PBE0-D3(BJ)/SMD//B3LYP-D4 predicts that the aqueous cleavage of the B-O bond of B(OH)2-OSi(OH)3 (a cluster model of borosilicate glass) by HO2⁻ (keeping its O-O bond) (3 further explicit waters, etchant at 1 mol/L, associative path) (remark: this method missed its lab check; the change with temperature is unreliable) has a log10 of the Eyring rate per bond in s⁻¹ (80 °C, 1 mol/L of etchant) of 5.6.
B2GP-PLYP-D3(BJ)//ωB97X-D3(BJ) gives the gas-phase dissociative ionization e⁻ + Cu(acac)(PF3) → Cu(PF3) + acac⁺ (rearranged) + 2 e⁻ (acac: acetylacetonato) (remark: not checked against measurements) a thermochemical threshold energy at 0 K of 13.09 eV.
HSE06 hybrid DFT predicts that a missing silicon atom (VSi) in β-silicon nitride (net spin 1 μB at charge -1 and 0 μB at charge -2) (remark: such values missed their lab check) has an emission width at 0 K (electron capture at charge -1) of 0.64 eV.
optB88-vdW//rev-vdW-DF2 predicts that the step NH<sub>3</sub>* + O* → NH<sub>2</sub>* + OH* on TaSi<sub>2</sub>(10-12) with Si termination (remark: not checked against measurements; the surface itself rearranges) has a reaction energy (each species adsorbed separately) of 0.13 eV.
r²SCAN+rVV10//rev-vdW-DF2 predicts that the surface reaction CH3CH2C(O)CHCCHC(ads) + O(ads) → CH3CHC(O)CHCCHC(ads) + OH(ads) on Ru(0001) (remark: the same calculation in rev-vdW-DF2 missed its lab check; the barrier may be too low, as DFT didn't follow the whole path) has an activation barrier from the separately adsorbed reactants of 1.41 eV.
PBEsol ΔSCF on r²SCAN+rVV10 geometries predicts that a surface O atom (bonded to H and 2 Hf; 0.1 Å above the adsorbate-free surface's top heavy atom) beside reacted hexafluoroacetylacetone (enol) (split into C5HF6O2 (on Hf) and H (on O)) on pristine (-111) facet of m-HfO<sub>2</sub> (coverage 0.76 per nm²) (remark: its lab check passed, but had no case like this; other products may be lower) has a core-level O 1s binding energy (from the vacuum level of the adsorbate-free surface, calibrated to one measured line) of 537.12 eV and a core-level O 1s binding-energy shift (relative to the substrate's own line) of 1.47 eV.
transition-state theory on optB88-vdW//r²SCAN+rVV10 gives bis(ethylcyclopentadienyl)ruthenium adsorbed on a full inhibitor layer of HCOOH (bound by HCOOH + OH* → CHO2* + H2O; 4.1 per nm²) on amorphous SiO<sub>2</sub> with 4.1 OH per 100 Å² of surface (1.45 nm² cell) (remark: not checked against measurements; one patch of a glass that a learned potential made; the slab has a lower form; with estimated vibrations) a Arrhenius activation energy of molecular desorption (250 °C) of 0.94 eV, a log10 of the rate constant of molecular desorption in s⁻¹ (150 °C) of 7.0, a log10 of the rate constant of molecular desorption in s⁻¹ (250 °C) of 9.2 and a log10 of the rate constant of molecular desorption in s⁻¹ (350 °C) of 10.6.
ωB97X-D3(BJ) gives gaseous GeBr2I2⁺ (doublet, cation of: dibromodiiodogermane) a zero-point energy of 0.100 eV, a lowest harmonic wavenumber of 56 cm-1 and a highest harmonic wavenumber of 395 cm-1.
LDA on r²SCAN+rVV10 geometries predicts that N-bound H⁺ at the 180° (11-20) DW in wz-AlN (the armchair inversion boundary, charge +1, one defect per 107 Å² of wall) (remark: not checked against measurements; the defect partly reverses its neighbours; uncorrected for its images' field, which can attract the wall) has a binding energy to the wall (positive if they attract) of 0.486 eV and a size of its energy difference between the two domains of 0.000 eV.
HSE06+rVV10 on r²SCAN+rVV10 geometries gives one Mo atom on suspended single-layer h-BN with a double vacancy (where it lands, in a periodic sheet of 70 atoms) a highest filled level relative to the vacuum (on the atom's side) of -5.04 eV and a lowest empty level relative to the vacuum (on the atom's side) of -2.66 eV.
r²SCAN ΔSCF gives a native nitrogen interstitial (N<sub>i</sub>) in aluminum nitride (charge -3, atom: N with 5 Al at 1.78 to 2.03 Å, part of the defect) (remark: such values missed their lab check) a core-level N 1s binding-energy shift (relative to the perfect crystal) of -3.75 eV, an initial-state part of the N 1s shift (relative to the perfect crystal) of -3.62 eV and a final-state (screening) part of the N 1s shift (relative to the perfect crystal) of -0.13 eV.
r²SCAN on r²SCAN+rVV10 geometries gives the reaction Ta-O + HF → Ta-F + H-O of one molecule with one Ta-O bond in amorphous Ta2O5 (at one 1.84 Å bond picked as typical, with the attacked Ta bonded to 6 O, and the leaving O to 2 Ta at an angle of 145° to the bond) (remark: not checked against measurements; a learned potential made the glass; the search is unsure in glasses with a metal) an energy of the molecule beside the bond before it reacts (relative to the free gas and the empty glass) of 0.06 eV.
r²SCAN+rVV10//rev-vdW-DF2 predicts that CH<sub>2</sub>CHCO on Rh(111) (remark: the same calculation in rev-vdW-DF2 missed its lab check; the slab's lower magnetic state isn't used) has a formation energy (against CH4(g), H2O(g) and H2(g)) of 2.95 eV.
PBEsol on r²SCAN+rVV10 geometries gives an isolated slab of 6 cation layers cut parallel to the (001) plane of β-Ga<sub>2</sub>O<sub>3</sub> (space group C2/m) (indexed on a 12.2 × 3.0 × 5.8 Å cell, 2×1 cell, with 2 HF taken up on each face per 37 Å² cell) (remark: not checked against measurements) a surface energy (mean of both faces, relative to the crystal and free HF at 0 K) of -0.46 J/m2, an energy relative to the bulk β (C2/m) phase and free HF at 0 K of -89.1 meV per cation and an energy change from the bare film (per HF taken up, negative if favorable) of -2.182 eV.
r²SCAN on HSE06 geometries gives C on B's site in BN (F-43m) (charge 0, spin 1/2, about C3v symmetry, nucleus: B with 4 N at 1.49 to 1.58 Å, 2.82 Å from the atom with the most spin, mean of 3 alike) (remark: this charge is never the stable one) a quadrupole coupling eQVzz/h of ¹¹B of -0.84 MHz and a net spin on the atom (in its Voronoi cell) of 0.003 electrons.
HSE06 at r²SCAN's lattice gives C on O's site next to interstitial H in bixbyite In2O3 (Ia-3) (charge +1, C1 symmetry, local vibrational mode: the 3rd highest of 6, a bend or wag of H across its bond to C) a harmonic wavenumber of 937 cm-1.
B3LYP-D4/C-PCM predicts that HF<sub>2</sub>⁻-mediated Ge–Si bond scission in the SiGe model cluster Ge(SiH<sub>3</sub>)<sub>2</sub>F-SiH<sub>3</sub> in water (3 further explicit waters, etchant at 1 mol/L, direct path with no adduct) (remark: this method missed its lab check; ωB97M-V's barriers for Ge and SiGe are far above those from measured etch rates) has a Gibbs energy rise at 25 °C (between the two points that set ωB97M-V's barrier) of 164.0 kJ/mol.
PBEsol on rescaled r²SCAN geometries predicts that an isolated [110] wire in vacuum, 0.95 nm in diameter, of PtAl (P2<sub>1</sub>3) (34 atoms per repeat, as Al17Pt17) (remark: this method missed its lab check on elements' work functions; partly reconstructed from the ideal cut) has a work function of 4.49 eV.
LAK predicts that TiCr2 (Fd-3m) (remark: not checked against measurements) has a Fermi surface area summed over both spins of 21.8 Å⁻², a mean Fermi velocity of 4.90 ×10⁵ m/s and a density of states at the Fermi level of 0.399 states/(eV atom).
r²SCAN+rVV10 predicts that a single W atom adsorbed on Al(111) (remark: this method missed its lab check on barriers; the search for paths was incomplete; functionals disagree on its spin) has a hopping diffusion barrier in the easiest direction of 0.210 eV.
ωB97X-D3(BJ) gives the product complex of the gas-phase reaction HfCp2Cl2 + Si(NH2)3 → HfCp2Cl + SiCl(NH2)3 (doublet; second reactant: a molecular model of a K centre, which is a threefold Si with an unpaired electron; surface modeled: silicon nitride) a Hf-Cl distance (bond that the reaction breaks) of 4.09 Å, a Hf-Cl Mayer bond order (bond that the reaction breaks) of 0.00, a Si-Cl distance (bond that the reaction forms) of 2.06 Å and a Si-Cl Mayer bond order (bond that the reaction forms) of 1.13.
scalar-relativistic r²SCAN gives a neutral Cr atom interacting with a second neutral Cr atom in vacuum (lowest electronic state found, the interaction energy over the bare nuclei's repulsion) (remark: not checked against measurements) a screening function (1.1 Å apart) of 0.00336, a screening function (1.2 Å apart) of 0.00183, a screening function (1.3 Å apart) of 0.000896, a screening function (1.4 Å apart) of 0.000400, a screening function (1.5 Å apart) of 0.000152 and a screening function (1.6 Å apart) of 2.37e-05.
r2SCAN meta-GGA predicts that O at an interstitial site in amorphous In-Ga-Zn oxide (In:Ga:Zn = 5:1:3 at. ratio) (at a site where it rests at charge 0 as a peroxide ion, with O bonded to In at 2.15 Å, In at 2.15 Å, Ga at 2.33 Å, and O bonded to Ga at 1.91 Å, In at 2.51 Å) (remark: a learned potential made the glass; not checked against measurements, and a related check on crystals missed; a single hole may be bound too weakly; one site in one model) has an effective correlation energy U of -0.30 eV.
ωB97M-V/SMD//B3LYP-D4 gives the first transition state in the aqueous cleavage of the Ge-O bond of GeCl(OH)2-OGeH3 (a cluster model of GeO2) by H3PO4 (3 further explicit waters, etchant at 1 mol/L, associative path; at this point: Ge-O forms) a Ge-O Wiberg bond order (bond to the leaving group) of 0.74, an intrinsic atomic orbital charge on the central Ge of 1.60 e, an intrinsic atomic orbital charge on the leaving O of -0.89 e and a Ge-O Wiberg bond order (forming bond) of 0.12.
transition-state theory on rev-vdW-DF2//r²SCAN+rVV10 predicts that the reaction C2H5S* + H2 → EtSH + H* at a full inhibitor layer of ethanethiol (bound by EtSH + OH* → C2H5S* + H2O; 4.5 per nm²) on amorphous Al<sub>2</sub>O<sub>3</sub> with 7.2 OH per 100 Å² of surface (1.11 nm² cell, gas at 10 Pa) (remark: r2SCAN+rVV10 missed its lab check on layers' densities and losses; an approximate top, which may be no true saddle; one patch of a glass that a learned potential made; the slab has a lower form) has a Arrhenius activation energy of the reaction from the adsorbed state (250 °C) of 1.43 eV, a log10 of the rate constant of the reaction from the adsorbed state in s⁻¹ (250 °C) of -3.9, a log10 of the reverse rate constant in s⁻¹ (250 °C) of 4.7 and a log10 of the reaction probability per collision (250 °C) of -17.0.
r²SCAN+rVV10 gives an oxygen interstitial (O<sub>i</sub>) in gallium antimonide a Bader charge of the O atom (defect charge 0) of -1.25 e.
RPBE gives the Σ53 (950)[001] symmetric tilt grain boundary in bcc W (remark: not checked against measurements) a work of separation of 4.37 J/m².
r²SCAN+rVV10 gives tetragonal (P4mm) PbTiO<sub>3</sub>(001) sandwiched between short-circuited Rh(001) electrodes (17 cation planes thick, ending in TiO2, fcc Rh strained to fit the film, abrupt single-domain model, at the interface that the polarization points toward) (remark: not checked against measurements) an areal density of contacts from the film's O to the electrode's Rh of 13.3 per nm², a shortest length of contacts from the film's O to the electrode's Rh of 2.12 Å, a mean length of contacts from the film's O to the electrode's Rh of 2.12 Å, an areal density of contacts from the film's Ti to the electrode's Rh of 26.6 per nm², a shortest length of contacts from the film's Ti to the electrode's Rh of 2.71 Å and a mean length of contacts from the film's Ti to the electrode's Rh of 2.71 Å.
HSE06 on r²SCAN geometries gives a Zn atom (bonded to 5 O; 3.02 Å from the defect) at an O vacancy (charge 0; the missing O was bonded to 3 In and 1 Zn; nearest metals Zn at 1.6 Å, In at 2.0 Å, In at 2.3 Å, In at 2.5 Å and Zn at 3.0 Å) in amorphous form of InGaZnO<sub>4</sub> (remark: such values missed their lab check; a learned potential made the glass) a quadrupole coupling C_Q of ⁶⁷Zn of 19.4 MHz.
optB88-vdW//rev-vdW-DF2 predicts that CHCHCHCHCH(ads) → CHCHCHCCH(ads) + H(ads) on Si-terminated NbSi<sub>2</sub>(10-12) (remark: the same calculation in rev-vdW-DF2 missed its lab check) has an activation barrier from the adsorbed reactant of 0.79 eV.
ωB97X-D3(BJ) gives gaseous SnMeF3⁺ (doublet, cation of: trifluoro(methyl)tin) a Hirshfeld charge on the Sn atom of 1.10 e, a Hirshfeld charge on the methyl ligand of 0.43 e, a Hirshfeld charge on each F atom of -0.17 e, a Hirshfeld spin population on the Sn atom of 0.18, a Hirshfeld spin population on the methyl ligand of 0.64 and a Hirshfeld spin population on each F atom of 0.06.
ωB97M-V/SMD//B3LYP-D4 gives Ge–Si hydrolysis (cluster: GeH(SiH<sub>3</sub>)(OH)-SiH<sub>3</sub>, model for: SiGe, reagent and solvent: water) (3 further explicit waters, in pure water, direct path with no adduct) (remark: this method missed its lab check; the change with temperature is unreliable; ωB97M-V's barriers for Ge and SiGe are far above those from measured etch rates) a Gibbs energy barrier at 80 °C (largest rise from the reactants or any minimum reached first) of 175.4 kJ/mol, a log10 of the Eyring rate per bond in s⁻¹ (80 °C, in pure water) of -13.1, a Gibbs energy barrier at 160 °C (largest rise from the reactants or any minimum reached first) of 188.3 kJ/mol and a log10 of the Eyring rate per bond in s⁻¹ (160 °C, in pure water) of -9.7.